First-principles data

Ni$_2$AlAs (Pmn2$_1$, #31), under biaxial strain of +1.6% in the (001) plane by PBE => cell parameter a 3.567 Å, b lattice parameter 5.480 Å, lattice parameter c 5.622 Å, volumetric mass density 6.628 g/cm³, average nearest-neighbor distance ⟨d$_{NN}$⟩ 2.383 Å, minimum distance from Al to its nearest neighbors 2.409 Å
ordered Sn$_{0.25}$Ge$_{0.5}$Si$_{0.25}$O$_2$ (Immm, #71), uniaxial strain ε = +3% along [001] by PBEsol => cell parameter a 5.800 Å, b lattice parameter 6.280 Å, lattice parameter c 6.579 Å, volumetric mass density 5.821 g/cm³, average nearest-neighbor distance ⟨d$_{NN}$⟩ 1.850 Å, minimum distance from Si to its nearest neighbors 1.757 Å
Ge$_4$OS$_3$ (Pm, #6), uniaxial strain ε = -0.8% along [010] by rev-vdW-DF2 => cell parameter a 4.458 Å, b lattice parameter 3.485 Å, lattice parameter c 10.20 Å, volumetric mass density 4.224 g/cm³, average nearest-neighbor distance ⟨d$_{NN}$⟩ 2.262 Å, minimum distance from Ge to its nearest neighbors 1.966 Å
tetragonal PbTiO$_3$ (P4mm, #99), uniaxial strain ε = +0.8% along [001] by PBE => cell parameter a 3.836 Å, lattice parameter c 4.799 Å, volumetric mass density 7.126 g/cm³, average nearest-neighbor distance ⟨d$_{NN}$⟩ 1.993 Å, minimum distance from Ti to its nearest neighbors 1.747 Å, maximum distance from Ti to its first-shell neighbors 1.747 Å; vs measured: unstrained PbTiO3 (macedonite, tetragonal perovskite, P4mm): density = 7.82 g/cm³; unstrained PbTiO3 (tetragonal perovskite, P4mm): a = 3.902, c = 4.156 Å (single crystal, 298 K, neutron diffraction)
ScSbSeTe$_2$, free-standing 2D crystal by PBE => cell parameter a 4.139 Å, average nearest-neighbor distance ⟨d$_{NN}$⟩ 2.908 Å, vertical height h between the lowest and highest atoms 6.894 Å, minimum distance from Sb to its nearest neighbors 2.966 Å, maximum distance from Sb to its first-shell neighbors 3.072 Å
ordered Rb$_{0.5}$Li$_{0.5}$BaCl$_3$ (P4/mmm, #123), pressure: 3 GPa by PBE => cell parameter a 5.744 Å, lattice parameter c 11.51 Å, volumetric mass density 2.536 g/cm³, average nearest-neighbor distance ⟨d$_{NN}$⟩ 3.097 Å
Ni$_2$VCr$_3$O$_8$ (Cm, #8) by PBE+U => cell parameter a 10.26 Å, b lattice parameter 6.059 Å, lattice parameter c 6.047 Å, lattice parameter β (conventional cell) 125.8 deg
AlPO$_4$ tridymite (P6$_3$mc, #186), under biaxial strain of -1.2% in the (0001) plane by PBE => cell parameter a 5.272 Å, lattice parameter c 8.794 Å, volumetric mass density 1.913 g/cm³, average nearest-neighbor distance ⟨d$_{NN}$⟩ 1.558 Å, minimum distance from Al to its nearest neighbors 1.725 Å, maximum distance from Al to its first-shell neighbors 1.734 Å; vs measured: unstrained AlPO4 (berlinite, P3121): density = 2.64 g/cm³
Cu$_2$SiP$_2$ (Pmmm, #47), pressure: 5 GPa by r2SCAN => cell parameter a 3.195 Å, b lattice parameter 3.742 Å, lattice parameter c 6.045 Å, volumetric mass density 4.989 g/cm³, average nearest-neighbor distance ⟨d$_{NN}$⟩ 2.316 Å, minimum distance from Cu to its nearest neighbors 2.241 Å
Ga2AlAsSb2 (Imm2), -3% biaxial strain in the (001) plane by r2SCAN => cell parameter a 4.111 Å, b lattice parameter 4.120 Å, lattice parameter c 18.39 Å, volumetric mass density 5.170 g/cm³, average nearest-neighbor distance ⟨d$_{NN}$⟩ 2.542 Å, minimum distance from Ga to its nearest neighbors 2.491 Å
ordered Ge$_{0.5}$Si$_{2.5}$N$_4$ (Pm, #6), under biaxial strain of -1.5% in the (010) plane by PBEsol => cell parameter a 7.561 Å, b lattice parameter 2.959 Å, lattice parameter c 7.588 Å, volumetric mass density 3.663 g/cm³, average nearest-neighbor distance ⟨d$_{NN}$⟩ 1.727 Å, minimum distance from Ge to its nearest neighbors 1.791 Å
GeSi$_2$O$_6$ (C2, #5), uniaxial strain ε = -1.5% along [001] by PBE => cell parameter a 8.849 Å, b lattice parameter 5.016 Å, lattice parameter c 5.492 Å, volumetric mass density 3.063 g/cm³, average nearest-neighbor distance ⟨d$_{NN}$⟩ 1.644 Å, minimum distance from Ge to its nearest neighbors 1.751 Å
ordered Ba$_{0.5}$Sr$_{0.5}$ZrO$_3$ (P4/mmm, #123) by LDA => cell parameter a 4.122 Å, lattice parameter c 8.242 Å, volumetric mass density 5.969 g/cm³, average nearest-neighbor distance ⟨d$_{NN}$⟩ 2.222 Å
ordered Si$_{0.5}$Ge$_{0.5}$ (Imm2, #44) by PBEsol => cell parameter a 3.922 Å, b lattice parameter 3.924 Å, lattice parameter c 27.62 Å, volumetric mass density 3.934 g/cm³, average nearest-neighbor distance ⟨d$_{NN}$⟩ 2.391 Å, minimum distance from Si to its nearest neighbors 2.366 Å
ordered W$_{0.5}$Mo$_{0.5}$Se$_{1.75}$Te$_{0.25}$ (P3m1, #156), under biaxial strain of -3% in the (0001) plane by PBE+D3(BJ) => cell parameter a 3.206 Å, lattice parameter c 26.10 Å, volumetric mass density 8.864 g/cm³, average nearest-neighbor distance ⟨d$_{NN}$⟩ 2.532 Å, minimum distance from Mo to its nearest neighbors 2.505 Å, maximum distance from Mo to its first-shell neighbors 2.691 Å
NbP (I4$_1$md, #109), under biaxial strain of -2% in the (001) plane by PBE => cell parameter a 3.276 Å, lattice parameter c 11.67 Å, volumetric mass density 6.572 g/cm³, average nearest-neighbor distance ⟨d$_{NN}$⟩ 2.518 Å, minimum distance from P to its nearest neighbors 2.518 Å, maximum distance from P to its first-shell neighbors 2.531 Å; vs measured: unstrained NbP (tetragonal, I41md): density = 6.54 g/cm³ (theoretical density); unstrained NbP (β, NbAs type, I41md): a = 3.334, c = 11.378 Å
Au$_2$CuInSn$_4$ (Pmn2$_1$, #31) by PBEsol => cell parameter a 4.437 Å, b lattice parameter 10.74 Å, lattice parameter c 7.702 Å, volumetric mass density 9.474 g/cm³, average nearest-neighbor distance ⟨d$_{NN}$⟩ 2.730 Å, minimum distance from Sn to its nearest neighbors 2.763 Å
TiMoRh$_3$Co$_3$ (P4mm, #99), under biaxial strain of +1.6% in the (001) plane by PBEsol => cell parameter a 3.745 Å, lattice parameter c 7.218 Å, volumetric mass density 10.32 g/cm³, average nearest-neighbor distance ⟨d$_{NN}$⟩ 2.540 Å, minimum distance from Mo to its nearest neighbors 2.473 Å, maximum distance from Mo to its first-shell neighbors 2.649 Å
ordered Si$_{1.5}$Ge$_{1.5}$N$_4$ (Pm, #6), under biaxial strain of -2.4% in the (001) plane by PBE => cell parameter a 7.679 Å, b lattice parameter 2.941 Å, lattice parameter c 7.952 Å, volumetric mass density 4.364 g/cm³, average nearest-neighbor distance ⟨d$_{NN}$⟩ 1.758 Å, minimum distance from Si to its nearest neighbors 1.717 Å
ZrTi$_2$N$_3$ (P$\bar{3}$m1, #164), pressure: 7.5 GPa by PBEsol => cell parameter a 3.034 Å, lattice parameter c 7.434 Å, volumetric mass density 6.418 g/cm³, average nearest-neighbor distance ⟨d$_{NN}$⟩ 2.126 Å, minimum distance from Zr to its nearest neighbors 2.224 Å, maximum distance from Zr to its first-shell neighbors 2.224 Å
La$_3$Al$_3$N$_2$O$_6$ (Cm, #8) by PBEsol => cell parameter a 12.15 Å, b lattice parameter 5.845 Å, lattice parameter c 7.157 Å, volumetric mass density 4.948 g/cm³, average nearest-neighbor distance ⟨d$_{NN}$⟩ 1.914 Å, lattice parameter β (conventional cell) 124.8 deg
Rb$_2$MnV$_4$O$_{13}$ (I4mm, #107) by PBE+U => cell parameter a 7.884 Å, lattice parameter c 11.38 Å
WCrS$_2$Se$_2$ (P3m1, #156), under biaxial strain of -3% in the (0001) plane by PBE+D3(BJ) => cell parameter a 3.066 Å, lattice parameter c 12.45 Å, volumetric mass density 7.504 g/cm³, average nearest-neighbor distance ⟨d$_{NN}$⟩ 2.374 Å, minimum distance from Cr to its nearest neighbors 2.279 Å, maximum distance from Cr to its first-shell neighbors 2.402 Å
B$_5$N$_2$As$_3$ (Imm2, #44), pressure: 16 GPa by PBE => cell parameter a 3.002 Å, b lattice parameter 14.94 Å, lattice parameter c 4.282 Å, volumetric mass density 5.307 g/cm³, average nearest-neighbor distance ⟨d$_{NN}$⟩ 1.717 Å, minimum distance from B to its nearest neighbors 1.549 Å